Simulation summary

[HSE06+rVV10 on r2SCAN+rVV10 geometries] single Li atom on freestanding monolayer 1H-MoSe2 with one Mo and its six coordinating Se atoms removed (remark: the same calculation in r2SCAN+rVV10 missed its lab check; the empty opening is metastable): binding energy (at its deepest site, against the free atom, positive if bound) = 3.15 eV, energy relative to an adatom on the pristine sheet (at its deepest site) = -1.52 eV
[r2SCAN on PBEsol geometries] ScAl [No. 221], anti-site disordering, long-range atomic order 0.75, ordered limit 1, random limit 0 (remark: run without spin, though such a defect may be magnetic): density of states at the Fermi level = 0.68 states/(eV atom), energy above the perfect crystal = 0.095 eV/atom
[transition-state theory on optB88-vdW//r2SCAN+rVV10] pristine Cu(111), reaction [C6H5N]H* + RuO4 → [C6H5N]ORuO2(OH)* at a full inhibitor layer of aniline (bound by aniline → C6H6N* + ½ H2; 5.4 per nm²), less one molecule per cell,, in-plane cell area 1.48 nm², pressure of the gas 10 Pa (remark: not checked against measurements; the adsorbed precursor is ionized, so this holds only at about one per cell; with estimated vibrations): log10 of the net rate per site in s⁻¹, ignoring competing reactions (150 °C) = -2.5, log10 of the net rate per site in s⁻¹, ignoring competing reactions (250 °C) = -1.9, log10 of the net rate per site in s⁻¹, ignoring competing reactions (350 °C) = -1.4
[RPBE on rescaled r2SCAN geometries] Ru [No. 194], (0001) cleavage through a layer of substitutional Ti on Ru sites, Ti coverage 3.95 atoms nm⁻² or 1 per 4 primitive 1×1 cells, no net cell charge, cleavage through a 2.13 Å interlayer gap (remark: not checked against measurements): relaxed work of separation (both faces together) = 4.75 J/m²
[r2SCAN+rVV10] HF adsorption on the bare tetragonal-phase SrTiO3(001) slab, SrO termination, coverage 0.83 per nm², reacted: split into F (on Sr) and H (on O), 1 F-H bond opened (remark: not checked against measurements; the real surface's reconstruction is left out): reactive adsorption energy from the gas (negative if exothermic) = -2.32 eV
[a collision-limit estimate on ωB97M(2)//PBE0-D3(BJ)] gas-phase reaction Ca(allyl)2 → Ca(allyl) + allyl (remark: not checked against measurements): log10 of an upper bound on the high-pressure rate constant in s⁻¹ (200 °C) = -7.7, log10 of an upper bound on the high-pressure rate constant in s⁻¹ (300 °C) = -3.0, log10 of an upper bound on the high-pressure rate constant in s⁻¹ (400 °C) = 0.2
[PBEsol ΔSCF on r2SCAN+rVV10 geometries] α-cristobalite SiO2(101) surface with 4.9 single silanol groups per nm², N atom (in C10H24MoN3; bonded to C and Mo; accepting an H bond from O; one of 2 alike) of the adsorbed product of the step O-H* + Mo(NtBu)2(NMe2)2 → O-Mo(NtBu)2(NMe2)* + HNMe2, θ = 0.61 nm⁻² (remark: not checked against measurements; the product may have lower forms): core-level N 1s binding-energy shift (relative to N bonded to C and Mo in gaseous Mo(NtBu)2(NMe2)2) = 0.69 eV
[rev-vdW-DF2] the reaction CH3C(O)CC(CH3)O* → CH3CCC(CH3)O* + O* on Mo(110) (remark: not checked against measurements): reaction energy (each species adsorbed separately) = -1.70 eV
[r2SCAN+rVV10] an adatom of Al on free-standing monolayer GaS (remark: such values missed their lab check): transition level above valence band (+2/+1) = -0.61 eV, transition level below conduction band (+2/+1) = 3.41 eV, transition level relative to the vacuum level (+2/+1) = -7.10 eV, transition level above valence band (+1/0) = 2.12 eV, transition level below conduction band (+1/0) = 0.68 eV, transition level relative to the vacuum level (+1/0) = -4.37 eV
[B2GP-PLYP-D3(BJ)//ωB97X-D3(BJ)] the gas-phase dissociative electron attachment e⁻ + TiF3(NH3) → TiF2(NH3)⁻ + F (remark: not checked against measurements): thermochemical threshold energy at 0 K = 5.86 eV
[HSE] rhombohedral MoS2, C_S center, substitutional site 3a, coordination number 3 with Mo ligands, mean bond length at the site 2.40 Å: zero phonon line (electron capture at charge 0) = 0.70 eV, relaxation energy (electron capture at charge 0) = 0.19 eV, mean phonon energy (electron capture at charge 0) = 53 meV, lower bound on the Huang Rhys factor (electron capture at charge 0) = 3.5, classical barrier to nonradiative capture (electron capture at charge 0) = 0.35 eV, emission peak if radiative (electron capture at charge 0) = 0.51 eV
[r2SCAN+rVV10 with HSE06 band edges] α-GeTe, Ru_Ge center (remark: this method missed its lab check on levels): zero phonon line (electron capture at charge -2) = 0.44 eV, relaxation energy (electron capture at charge -2) = 0.07 eV, emission width at 300 K (electron capture at charge -2) = 0.14 eV
[HSE06 ΔSCF on r2SCAN+rVV10 geometries] fluorinated monoclinic HfO2(-111), with 18.3 F per nm², surface Hf atom (bonded to 3 O and 4 F, and to O of the adsorbate; 2.2 Å below the adsorbate-free surface's top heavy atom) beside intact adsorbed Mo(CO)6, coverage 0.76 per nm² (remark: its lab check passed, but had no case like this; the surface is metastable, as it has a lower form; its calibration, in a metal, may not carry over; a bond of the surface opens; less sure, as electrons probably drifted into a level that the hole pulls down; less sure for a transition metal in a compound): core-level Hf 4f7/2 binding energy (from the vacuum level of the adsorbate-free surface, calibrated to one measured line) = 24.90 eV
[r2SCAN+rVV10] bare α-Al2O3(0001), band of the antisymmetric deformation of CH3 bonded to N (mixed with the antisymmetric deformation of CH3 bonded to Si; 4 modes per cell) at the reacting site after the step SiMe3(NMe2) → SiMe3* + NMe2*, 1.4 nm² cell (remark: such values missed their lab check in r2SCAN+rVV10; the product may have lower forms): harmonic wavenumber (intensity-weighted mean) = 1477 cm-1, harmonic wavenumber with D in place of H = 1064 cm-1
[r2SCAN on HSE06 geometries] 4H-SiC [No. 186], V_Si-O_C associate, 4H polytype, charge -1, spin 1/2, on the hexagonal site of C and the quasi-cubic site of Si, about C1 symmetry, nucleus: C with 4 Si at 1.88 to 1.90 Å, 2.92 Å from the atom with the most spin: net spin on the atom (in its Voronoi cell) = 0.038 electrons
[rev-vdW-DF2] surface reaction SiH2N(C(CH3)(NCH3))(CH3)(ads) → SiHN(C(CH3)(NCH3))(CH3)(ads) + H(ads) on CoSi2(111) with Si termination (remark: this method missed its lab check): activation barrier from the adsorbed reactant = 0.66 eV